First-principles data

RPBE//rev-vdW-DF2 run on ligand dissociation (Al(CH3CH(CH2)CH3)3Cl* → Al(CH3CH(CH2)CH3)2Cl* + CH3CH(CH2)CH3*) on the Al termination of RuAl(100) (remark: this method puts whole depositions too far uphill) finished: ΔE_rxn (species adsorbed separately) = -0.28 eV
rev-vdW-DF2//r2SCAN+rVV10 run on clean W(110) surface, reaction Mo(CO)6 → Mo(CO)5* + CO* at a full inhibitor layer of benzenethiol (bound by PhSH → C6H5* + S* + ½ H2; 2.0 per nm²), less one molecule per cell,, 1.48 nm² cell (remark: not checked against measurements; other bonds change too) finished: reaction energy before product desorption, relative to the separated reactants = -4.24 eV
r2SCAN+rVV10 run on TiN (100), bare, reaction [C4H3S]* + MoO2Cl2 → Cl* + [C4H3S]MoO2Cl* at a full inhibitor layer of thiophene (bound by thiophene → C4H3S* + ½ H2; 3.9 per nm²), 1.78 nm² cell (remark: not checked against measurements; its electronic state is in doubt; other bonds change too) finished: reaction energy before product desorption, relative to the separated reactants = -2.37 eV
r2SCAN+rVV10 run on OSG network (SiCOH) of composition Si30C10O55H30 with a third as many CH3 groups as silicon atoms, reaction Si-CH3 + H2 → Si-H + CH4 of one molecule with one Si-CH3 bond, at one 1.84 Å bond picked for a low transition state, with the attacked Si bonded to 3 O and 1 C, and the leaving C to 3 H and 1 Si at angles of 109°, 110° and 115° to the bond (remark: this method missed its lab check on reaction energies; the glass is a bond-switching model) finished: reaction energy E_rxn (w.r.t. the isolated molecule and bare glass, by-product outgassed, negative if downhill) = -0.11 eV
RPBE//rev-vdW-DF2 run on loss of one H atom from adsorbed Si3H8 to the Ni/Si-terminated NiSi(111) surface, leaving SiH3SiH2SiH2* and H* (remark: not checked against measurements) finished: ΔE_rxn (species adsorbed separately) = -1.12 eV
r2SCAN+rVV10//rev-vdW-DF2 run on Al(CH3)2* + TiBr4* -> Al(CH3)2Br* + TiBr3* on Al-terminated Al3Ti (110) (remark: this method puts whole depositions too far uphill; may include the slab's own magnetism; the program warned about an electronic state; an adsorbate has partly split) finished: ΔE_rxn (species adsorbed separately) = 0.22 eV
rev-vdW-DF2//r2SCAN+rVV10 run on amorphous Al2O3 with 7.2 OH/nm², reaction C6H5S* + H2 → PhSH + H* at a full inhibitor layer of benzenethiol (bound by PhSH + OH* → C6H5S* + H2O; 2.7 per nm²), 1.11 nm² cell (remark: r2SCAN+rVV10 missed its lab check on layers' densities and losses; one patch of a glass that a learned potential made; the reference surface relaxed to a lower form; the slab has a lower form) finished: reaction energy before product desorption, relative to the separated reactants = 0.81 eV, energy of the separated products relative to the separated reactants = 1.68 eV, ΔE_des (gaseous product) = 0.86 eV
r2SCAN+rVV10//rev-vdW-DF2 run on surface decomposition of SiBr2I* to SiBr2* + I* on the Si termination of TaSi2(10-12) (remark: not checked against measurements; the surface itself rearranges) finished: ΔE_rxn (species adsorbed separately) = -0.42 eV
r2SCAN+rVV10//rev-vdW-DF2 run on reaction SiH2CH3* → CH3* + SiH2* on Si-terminated MnP-type RhSi(011) (axes b < a < c) (remark: not checked against measurements) finished: ΔE_rxn (species adsorbed separately) = -0.10 eV
RPBE//rev-vdW-DF2 run on the reaction Rh(acac)(CO)2* + O* → Rh(CH3C(O)CHC(CH2)O)(CO)2* + OH* on Rh(111), acac: acetylacetonate (remark: this method puts whole depositions too far uphill) finished: ΔE_rxn (species adsorbed separately) = -0.01 eV
ωB97M-V//r2SCAN+rVV10 run on hydroxylated monoclinic HfO2(-111), with 2.3 terminal OH and 2.3 bridging OH per nm², reaction O-H* + O-MoO2Cl* → (O)2MoO2* + HCl (later ligand exchange; following O-H* + MoO2Cl2 → O-MoO2Cl* + HCl; the grafted Mo is bonded to two O of the surface), 1.31 nm² cell (remark: not checked against measurements) finished: overall reaction energy, products separated = 1.89 eV, reaction energy to separated products at the most favorable site found = 1.58 eV, reaction energy to the adsorbed products, before desorption = 2.93 eV
RPBE//r2SCAN+rVV10 run on hydroxylated (-111) surface of monoclinic ZrO2, bearing 4.5 bridging OH groups per square nanometre, reaction O-H* + O-Zr(NEtMe)3* → (O)2Zr(NEtMe)2* + HNEtMe (later ligand exchange; following O-H* + Zr(NEtMe)4 → O-Zr(NEtMe)3* + HNEtMe; the grafted Zr is bonded to two O of the surface), 1.33 nm² cell (remark: not checked against measurements) finished: reaction energy to separated products at the most favorable site found = -0.77 eV, reaction energy to the adsorbed products, before desorption = -0.05 eV
r2SCAN+rVV10//rev-vdW-DF2 run on SiH3_ads → SiH2_ads + H_ads on silicon-terminated tetragonal MoSi2(112) (remark: not checked against measurements) finished: ΔE_rxn (species adsorbed separately) = -0.47 eV
r2SCAN+rVV10 run on OH-terminated α-cristobalite SiO2(101), 4.9 single SiOH/nm², reaction O-Sn(NMe2)3* + OH → O-Sn(NMe2)2(NMeCH2)* + H2O (hydrogen abstraction by a radical; following O-H* + Sn(NMe2)4 → O-Sn(NMe2)3* + HNMe2; the grafted Sn is bonded to one O of the surface), 1.63 nm² cell (remark: not checked against measurements) finished: overall reaction energy, from separated reactants to separated products = -1.28 eV, E(separated products, best site found) − E(separated reactants) = -1.60 eV, energy of the adsorbed products relative to the separated reactants, before desorption = -1.83 eV, desorption energy of the volatile product = 0.56 eV
RPBE//r2SCAN+rVV10 run on bare a-InGaZnO4, etch step *Zn + *OH + HF(g) → *Zn-F + H2O(g) (HF turning OH into H2O, with its F going to Zn; once the site has reacted with 1 HF), 1.16 nm² cell (remark: not checked against measurements; one patch of a glass that a learned potential made; other bonds change too) finished: net reaction energy including product desorption, relative to the separated reactants = 0.25 eV, ΔE from separated reactants to adsorbed products, prior to desorption = -0.53 eV, energy to desorb the gaseous product = 0.77 eV
PBE0-D3(BJ) on r2SCAN+rVV10 geometries run on Si2N2O in the amorphous state, reaction Si-N + H2 → Si-H + H-N of one molecule with one Si-N bond, at one 1.77 Å bond picked for a low transition state, with the attacked Si bonded to 4 N, and the leaving N to 3 Si at angles of 120° and 132° to the bond (remark: the same calculation in r2SCAN+rVV10 missed its lab check on reaction energies; a learned potential made the glass) finished: reaction energy ΔE referenced to the isolated molecule and the bare glass, negative if favorable = 0.18 eV
r2SCAN+rVV10 run on otherwise clean silicon (001) surface with 2×1 periodicity and a single germanium atom immediately below the reaction site, reaction SiH2* → SiH* + H* (decomposition of an adsorbed fragment; the group's H moves to a surface Si atom that is bonded to its site) bridging neighbouring atoms of two dimers in one row (Si and Si), 2.36 nm² cell (remark: not checked against measurements) finished: reaction energy to the product at the most stable site found = -0.44 eV
RPBE//rev-vdW-DF2 run on the reaction Hf(NH)I* → Hf(HI)N* on Hf/N-terminated HfN(100) (remark: this method puts whole depositions too far uphill; the program warned about an electronic state) finished: ΔE_rxn (species adsorbed separately) = 2.90 eV
r2SCAN+rVV10//rev-vdW-DF2 run on the reaction CH3CCH* → CH3CC* + H* on Al-terminated θ-CuAl2(001) (remark: not checked against measurements; the surface itself rearranges) finished: ΔE_rxn (species adsorbed separately) = 1.17 eV
RPBE//rev-vdW-DF2 run on the reaction Co(PF2)(PF3)2* → Co(PF3)2* + PF2* on Al/Co-terminated CoAl(110) (remark: this method puts whole depositions too far uphill; the program warned about an electronic state) finished: ΔE_rxn (species adsorbed separately) = -0.12 eV
optB88-vdW//r2SCAN+rVV10 run on bare Ru(0001), reaction C3H8ClSi* + H2 → SiMe3Cl + H* at a full inhibitor layer of chlorotrimethylsilane (bound by SiMe3Cl → SiC3H8Cl* + ½ H2; 1.9 per nm²), 1.57 nm² cell (remark: r2SCAN+rVV10 missed its lab check on layers' densities and losses; some of the layer's molecules broke further as it was packed; the reference surface relaxed to a lower form; the surface rearranged as it relaxed) finished: energy of the separated products relative to the separated reactants = -0.12 eV, reaction energy between isolated reactants and isolated products, surface annealed = -0.37 eV
rev-vdW-DF2 run on surface decomposition of AlCl3F* to AlCl2F* + Cl* on the Al termination of Al3Ta(110) (remark: this method puts whole depositions too far uphill) finished: ΔE_rxn (species adsorbed separately) = -0.10 eV
optB88-vdW//rev-vdW-DF2 run on dissociation of adsorbed HCl into Cl* and H* on Mo(110) at a Cl precoverage of 5.3 nm⁻², 1.12 nm² cell (remark: not checked against measurements; an adsorbed state may be short-lived; the layer rearranges into a higher form than its reference, and a lower one may exist) finished: ΔE_rxn (species adsorbed separately) = -1.86 eV
rev-vdW-DF2 run on the reaction Al(CH3)2* → Al(CH3)* + CH3* on Al/Sc-terminated Al3Sc(111) (remark: this method puts whole depositions too far uphill) finished: ΔE_rxn (species adsorbed separately) = 0.06 eV
rev-vdW-DF2 run on WCl2_ads → WCl_ads + Cl_ads on silicon-terminated tetragonal WSi2(112) (remark: this method puts whole depositions too far uphill) finished: ΔE_rxn (species adsorbed separately) = -0.38 eV
r2SCAN+rVV10 run on borophosphosilicate glass with three B and two P to 14 Si (modelled as Si28B6P4O75), reaction P=O + NH3 → P(NH2)-OH of one molecule with one P=O bond, at one 1.45 Å bond picked for a low transition state, with the attacked P bonded to O at 1.45, O at 1.56, O at 1.57 and O at 1.58 Å, and the double bond's O to P at 1.45 Å, the 1st of 2 such (remark: this method missed its lab check on reaction energies; the glass is a bond-switching model) finished: reaction energy ΔE referenced to the isolated molecule and the bare glass, negative if favorable = 0.40 eV
rev-vdW-DF2 run on surface decomposition of SiClI3* to SiClI2* + I* on the Si termination of Mo3Si(110) (remark: not checked against measurements) finished: ΔE_rxn (species adsorbed separately) = -0.56 eV
rev-vdW-DF2 run on PF2O* → PFO* + F* on Ir(111) (remark: not checked against measurements) finished: ΔE_rxn (species adsorbed separately) = 0.69 eV
HSE06-D3(BJ)//r2SCAN+rVV10 run on model native oxide of W: a-WO3, 4.1 OH nm⁻², reaction [C4H12NSi]H* + Hf(NMe2)4 → [C4H12NSi]Hf(NMe2)3* + HNMe2 (Hf(NMe2)4 = tetrakis(dimethylamido)hafnium) at a full inhibitor layer of bis(dimethylamino)dimethylsilane (bound by SiMe2(NMe2)2 + 2 H* → SiC4H13N* + C2H7N; 2.0 per nm²), 1.46 nm² cell (remark: not checked against measurements; one patch of a glass that a learned potential made; other bonds change too; the reference layer relaxed to a lower form) finished: reaction energy before product desorption, relative to the separated reactants = -1.33 eV, energy of the separated products relative to the separated reactants = -0.27 eV
rev-vdW-DF2 run on surface decomposition of MoOCl* to MoO* + Cl* on the Si termination of Mo5Si3(110) (remark: this method puts whole depositions too far uphill) finished: ΔE_rxn (species adsorbed separately) = 0.12 eV
rev-vdW-DF2 run on cyclo[C(CH2CH3)(SiI)CHCHCHCH]* → EtCp* + SiI* on Si-terminated NiSi2(111) (remark: not checked against measurements) finished: ΔE_rxn (species adsorbed separately) = 0.13 eV
RPBE//r2SCAN+rVV10 run on Ge(111), with one F on each top Ge atom, etch step (*Ge)2GeF2 + HF(g) → (*Ge)GeF3 + *GeH (HF breaking the Ge-Ge back bond; once the site has reacted with 1 F2), 1.25 nm² cell (remark: not checked against measurements; an adsorbed atom starts beneath the surface; other bonds change too) finished: reaction energy from separated reactants to product = 0.40 eV